According to transition-state theory on ωB97M-V//r²SCAN+rVV10, tetraisopropoxohafnium adsorbed on a full inhibitor layer of aniline (bound by aniline + OH* → C6H6N* + H2O; 4.2 per nm²) on a-HfO₂ with an OH site density of 6.7 sites/nm² (lateral cell area 1.19 nm², under 10 Pa of gas) (remark: not checked against measurements; crowded by its periodic images; one patch of a glass that a learned potential made; with estimated vibrations) has a log10 of the equilibrium fractional coverage by the intact molecule, ignoring reactions (250 °C) of -5.1.

At the transition-state theory on optB88-vdW//r²SCAN+rVV10 level, tricarbonyl(trimethylenemethane)ruthenium adsorbed on a full inhibitor layer of dichlorodimethylsilane (bound by SiMe2Cl2 → SiC2H6Cl* + Cl*; 1.7 per nm²) on bare (100) face of TiN (lateral cell area 1.78 nm², under 10 Pa of gas) (remark: not checked against measurements; its electronic state is in doubt; with estimated vibrations) shows a log10 of the equilibrium fractional coverage by the intact molecule, ignoring reactions (250 °C) of -2.3.

At the transition-state theory on HSE06-D3(BJ)//r²SCAN+rVV10 level, bis(ethylcyclopentadienyl)ruthenium adsorbed on a full inhibitor layer of pinacolborane (bound by HBpin + H* → BC6H12O2* + H2; 1.7 per nm²), less one molecule per cell, on amorphous Si₃N₄ with 4.3×10¹⁴ cm⁻² NH₂ and 4.3×10¹⁴ cm⁻² NH (lateral cell area 1.16 nm², under 10 Pa of gas) (remark: not checked against measurements; one patch of a glass that a learned potential made; the slab has a lower form; with estimated vibrations) shows a log10 of the equilibrium fractional coverage by the intact molecule, ignoring reactions (250 °C) of -3.2.

According to transition-state theory on rev-vdW-DF2//r²SCAN+rVV10, MoOCl4 adsorbed on a full inhibitor layer of butanethiol (bound by BuSH → C4H9S* + ½ H2; 6.1 per nm²) on clean W(110) (lateral cell area 1.48 nm², under 10 Pa of gas) (remark: not checked against measurements; each molecule is taken to wait as the bound ion; the adsorbed precursor is ionized, so this holds only at about one per cell; with estimated vibrations) has a log10 of the equilibrium fractional coverage by the intact molecule, ignoring reactions (400 °C) of -2.0.

At the transition-state theory on r²SCAN+rVV10 level, TiI4 adsorbed on a full inhibitor layer of aniline (bound by aniline → C6H6N* + ½ H2; 1.9 per nm²) on bare Ru(0001) (1.57 nm² cell, gas at 10 Pa) (remark: not checked against measurements; with estimated vibrations) shows a log10 of the equilibrium fractional coverage by the intact molecule, ignoring reactions (400 °C) of 0.0.

According to transition-state theory on HSE06-D3(BJ)//r²SCAN+rVV10, trihydrido(trimethylamine)aluminium adsorbed on a full inhibitor layer of (dimethylamino)trimethylsilane (bound by SiMe3(NMe2) + H* → SiC3H9* + C2H7N; 2.8 per nm²), less one molecule per cell, on a-SiO₂ with an OH site density of 4.1 sites/nm² (lateral cell area 1.45 nm², under 10 Pa of gas) (remark: not checked against measurements; one patch of a glass that a learned potential made; the slab has a lower form; with estimated vibrations) has a log10 of the equilibrium fractional coverage by the intact molecule, ignoring reactions (250 °C) of -6.5.

At the transition-state theory on rev-vdW-DF2//r²SCAN+rVV10 level, MoCl5 adsorbed on a full inhibitor layer of (dimethylamino)trimethylsilane (bound by SiMe3(NMe2) + H* → SiC3H9* + C2H7N; 3.4 per nm²), less one molecule per cell, on OH- and H-passivated Si(100)-(2×1) with one of each on every dimer and the OH groups lined up on a single side of the row (lateral cell area 1.18 nm², under 10 Pa of gas) (remark: not checked against measurements; an electron may have moved between the precursor and the surface; with estimated vibrations) shows a log10 of the equilibrium fractional coverage by the intact molecule, ignoring reactions (400 °C) of -5.6.

At the transition-state theory on optB88-vdW//r²SCAN+rVV10 level, Mo(CO)6 adsorbed on GaN(0001) with 75% of the surface Ga atoms bearing OH and 25% bearing H₂O (lateral cell area 1.05 nm², under 10 Pa of gas) (remark: not checked against measurements; the polar slab has an unscreened field; the slab has a lower form) shows a log10 of the equilibrium fractional coverage by the intact molecule, ignoring reactions (250 °C) of -8.6.

According to transition-state theory on r²SCAN+rVV10, tetrakis(dimethylamido)hafnium adsorbed on a full inhibitor layer of (dimethylamino)trimethylsilane (bound by SiMe3(NMe2) → SiC3H9* + C2H6N*; 1.1 per nm²) on (110) face of molybdenum with a half monolayer of atomic oxygen adsorbed in threefold hollow positions (2×1 periodicity) (lateral cell area 1.82 nm², under 10 Pa of gas) (remark: not checked against measurements; it binds more strongly between the inhibitors; rates may be too high at low temperature; with estimated vibrations) has a log10 of the equilibrium fractional coverage by the intact molecule, ignoring reactions (250 °C) of -7.8.

According to transition-state theory on optB88-vdW//r²SCAN+rVV10, tris(tert-butoxy)(hydroxy)silane adsorbed on clean Cu(111) (lateral cell area 1.48 nm², under 10 Pa of gas) (remark: not checked against measurements) has a log10 of the equilibrium fractional coverage by the intact molecule, ignoring reactions (250 °C) of -2.9.

According to transition-state theory on HSE06-D3(BJ)//r²SCAN+rVV10, bis(2,4-dimethylpentadienyl)ruthenium adsorbed on a-Al₂O₃ with an OH site density of 7.2 sites/nm² (lateral cell area 2.22 nm², under 10 Pa of gas) (remark: not checked against measurements; one patch of a glass that a learned potential made; the slab has a lower form) has a log10 of the equilibrium fractional coverage by the intact molecule, ignoring reactions (250 °C) of -2.5.

According to transition-state theory on rev-vdW-DF2//r²SCAN+rVV10, MoO2Cl2 adsorbed on a full inhibitor layer of aniline (bound by aniline → C6H6N* + H*; 2.7 per nm²), less one molecule per cell, on bare NiSi(010) surface, indexed in Pnma with b as the shortest axis (lateral cell area 1.13 nm², under 10 Pa of gas) (remark: not checked against measurements; the slab has a lower form; with estimated vibrations) has a log10 of the equilibrium fractional coverage by the intact molecule, ignoring reactions (400 °C) of 0.0.

At the transition-state theory on r²SCAN+rVV10 level, (cyclopentadienyl)tris(dimethylamido)hafnium adsorbed on OH-covered wurtzite CoO(0001) (5.7 bridging OH/nm²) as a model for the native oxide on Co (lateral cell area 1.40 nm², under 10 Pa of gas) (remark: not checked against measurements; includes a rearrangement of the surface) shows a log10 of the equilibrium fractional coverage by the intact molecule, ignoring reactions (250 °C) of -2.3.

According to transition-state theory on r²SCAN+rVV10, tetrakis(dimethylamido)hafnium adsorbed on a full inhibitor layer of butylphosphonic acid (bound by BuPO3H2 → PC4H10O3* + ½ H2; 4.8 per nm²) on bare Pt(111) (1.67 nm² cell, gas at 10 Pa) (remark: not checked against measurements; with estimated vibrations) has a log10 of the equilibrium fractional coverage by the intact molecule, ignoring reactions (250 °C) of -7.2.

At the transition-state theory on optB88-vdW//r²SCAN+rVV10 level, methoxo(methyl)bis(methylcyclopentadienyl)hafnium adsorbed on bare C54-TiSi2(001) (1.57 nm² cell, gas at 10 Pa) (remark: not checked against measurements; a lower, reacted state exists; the slab has a lower form) shows a log10 of the equilibrium fractional coverage by the intact molecule, ignoring reactions (250 °C) of -0.9.

According to transition-state theory on r²SCAN+rVV10, tricarbonyl(trimethylenemethane)ruthenium adsorbed on bare WC(0001) with W termination (lateral cell area 0.88 nm², under 10 Pa of gas) (remark: not checked against measurements; the adsorbed molecule has a nearly broken bond) has a log10 of the equilibrium fractional coverage by the intact molecule, ignoring reactions (250 °C) of 0.0.